1. beta-silicon nitride (P63/m, #176), substitutional Ge on the N site, N site with Si coordination number 3 and average bond distance 1.73 Å, supercell moment 1 μB for charge +2, 0 μB for charge +1: HSE06 (remark: one charge is never the lowest (negative U); such barriers missed their lab check, and real ones can be far lower) classical hole capture barrier at charge +1 from the configuration coordinate diagram 0.08 eV, activation barrier for capture of a hole at charge +1, Marcus model 0.09 eV
2. wurtzite gallium nitride (P63mc, #186), interstitial Rh atom, spin state with total moment 2 μB for defect charge +1 and 1 μB for defect charge 0: DD-r2SCAN (remark: one vibration describes it poorly; such barriers missed their lab check, and real ones can be far lower) Eb,n (classical, CC diagram, q = +1 before capture) 0.16 eV
3. monoclinic hafnium oxide, substitutional P on the O site, O site with Hf coordination number 3 and average bond distance 2.08 Å, supercell moment 1 μB for charge 0, 0 μB for charge -1: HISS (remark: one charge is never the lowest (negative U); such barriers missed their lab check, and real ones can be far lower) Eb,n (classical, CC diagram, q = 0 before capture) 0.68 eV, Marcus barrier height for electron trapping at the defect with charge 0 0.71 eV
4. 4H-SiC (P63mc), vacancy of C next to a vacancy of Si, on the quasi-cubic site of C and the quasi-cubic site of Si, net spin 1 μB at charge -1 and 0 μB at charge -2, in a metastable form at charge -2: r2SCAN (remark: such barriers missed their lab check, and real ones can be far lower) Eb,n (classical, CC diagram, q = -1 before capture) 0.08 eV, Marcus barrier height for electron trapping at the defect with charge -1 0.11 eV
5. InGaZnO4 (P2/m), Sn on Ga's site next to a vacancy of O, with its cations ordered, on the O site with 2 Ga + 2 Zn neighbours at a mean 1.99 Å, net spin 1 μB at charge +2 and 0 μB at charge +1: HISS (remark: one charge is never the lowest (negative U); the pair isn't bound at some charges; such barriers missed their lab check, and real ones can be far lower) Eb,n (classical, CC diagram, q = +2 before capture) 0.36 eV, Marcus barrier height for electron trapping at the defect with charge +2 0.32 eV, classical hole capture barrier at charge +1 from the configuration coordinate diagram 0.06 eV, activation barrier for capture of a hole at charge +1, Marcus model 0.04 eV
6. α-alumina, interstitial C atom, spin state with total moment 1 μB for defect charge +1 and 0 μB for defect charge 0, metastable form of the defect at charge 0: r2SCAN (remark: one charge is never the lowest (negative U); one vibration describes it poorly; such barriers missed their lab check, and real ones can be far lower) Eb,n (classical, CC diagram, q = +1 before capture) 0.19 eV, Marcus barrier height for electron trapping at the defect with charge +1 0.13 eV, classical hole capture barrier at charge 0 from the configuration coordinate diagram 1.15 eV, activation barrier for capture of a hole at charge 0, Marcus model 0.10 eV
7. diamond-cubic germanium (Fd-3m, #227), interstitial H atom paired with a single vacancy, spin state with total moment 0 μB for defect charge -1 and 1 μB for defect charge -2: HISS (remark: the spin is unsure; such barriers missed their lab check, and real ones can be far lower) Eb,n (classical, CC diagram, q = -1 before capture) 0.34 eV, Marcus barrier height for electron trapping at the defect with charge -1 0.48 eV
8. bixbyite indium oxide (Ia-3, #206), substitutional S on the O site, spin state with total moment 0 μB for defect charge +6 and 1 μB for defect charge +5: HISS (remark: it has rearranged away from the named sites; the same atoms are lower as another defect; one charge is never the lowest (negative U); an unsure charge correction; one vibration describes it poorly; the host also self-traps holes; such barriers missed their lab check, and real ones can be far lower) classical hole capture barrier at charge +5 from the configuration coordinate diagram 0.51 eV
9. diamond cubic silicon, interstitial H atom paired with substitutional S, spin state with total moment 0 μB for defect charge +1 and 1 μB for defect charge 0: r2SCAN (remark: depends on the cell's size; from an extrapolated curve; such barriers missed their lab check, and real ones can be far lower) Eb,n (classical, CC diagram, q = +1 before capture) 0.00 eV
10. α-quartz SiO2 (P3221), B on Si's site next to interstitial H, net spin 1 μB at charge -1 and 0 μB at charge -2: HSE06 (remark: one charge is never the lowest (negative U); it has rearranged away from the named sites; the pair isn't bound at some charges; one vibration describes it poorly; such barriers missed their lab check, and real ones can be far lower) Eb,n (classical, CC diagram, q = -1 before capture) 0.06 eV, Marcus barrier height for electron trapping at the defect with charge -1 0.01 eV, activation barrier for capture of a hole at charge -2, Marcus model 0.72 eV
11. zinc blende gallium phosphide (F-43m, #216), substitutional Ru on the Ga site, spin state with total moment 2 μB for defect charge -1 and 3 μB for defect charge -2: HSE06 (remark: the spin is unsure; such barriers missed their lab check, and real ones can be far lower) Eb,n (classical, CC diagram, q = -1 before capture) 0.09 eV, Marcus barrier height for electron trapping at the defect with charge -1 0.08 eV
12. Si2N2O (disilicon dinitride oxide) (Cmc21, #36), O vacancy defect, spin state with total moment 1 μB for defect charge +1 and 0 μB for defect charge 0: r2SCAN (remark: one charge is never the lowest (negative U); from an extrapolated curve; such barriers missed their lab check, and real ones can be far lower) classical hole capture barrier at charge 0 from the configuration coordinate diagram 0.14 eV, activation barrier for capture of a hole at charge 0, Marcus model 0.17 eV